First-principles data

CaBi2O5 (Pbca) by r2SCAN -> B_0 81 GPa